First-principles data

compound & symmetry & system & theory & remark & result \\
\hline
HfZrO4 & Pc & F on O's site next to Ta on Hf's site, an ordered alloy, in its lowest form at each charge & r2SCAN & not checked against measurements & lowest principal value of the elastic dipole (positive if it expands the crystal) (charge -2, Fermi level at the valence band top) -6.0 eV; middle principal value of the elastic dipole (positive if it expands the crystal) (charge -2, Fermi level at the valence band top) 6.0 eV; highest principal value of the elastic dipole (positive if it expands the crystal) (charge -2, Fermi level at the valence band top) 15.9 eV \\
monoclinic hafnium oxide & - & niobium-for-hafnium substitution adjacent to a silicon-for-hafnium substitution, lowest-energy configuration for each charge state & DD-r2SCAN & the supercell may bias an open shell's anisotropy; not checked against measurements & lowest principal value of the elastic dipole (positive if it expands the crystal) (charge -1, Fermi level at the valence band top) -20.6 eV; middle principal value of the elastic dipole (positive if it expands the crystal) (charge -1, Fermi level at the valence band top) -4.7 eV; highest principal value of the elastic dipole (positive if it expands the crystal) (charge -1, Fermi level at the valence band top) 3.5 eV \\
α-gallium nitride & - & manganese-for-gallium substitution adjacent to a fluorine interstitial defect, lowest-energy configuration for each charge state & r2SCAN & not checked against measurements & lowest principal value of the elastic dipole (positive if it expands the crystal) (charge 0) 5.4 eV; middle principal value of the elastic dipole (positive if it expands the crystal) (charge 0) 7.6 eV; highest principal value of the elastic dipole (positive if it expands the crystal) (charge 0) 12.1 eV \\
beta-gallium oxide & - & magnesium-for-gallium substitution adjacent to a silicon-for-gallium substitution, lowest-energy configuration for each charge state & HSEsol & the supercell may bias an open shell's anisotropy; not checked against measurements & lowest principal value of the elastic dipole (positive if it expands the crystal) (charge +1, Fermi level at the valence band top) -3.3 eV; middle principal value of the elastic dipole (positive if it expands the crystal) (charge +1, Fermi level at the valence band top) -1.1 eV; highest principal value of the elastic dipole (positive if it expands the crystal) (charge +1, Fermi level at the valence band top) 1.8 eV \\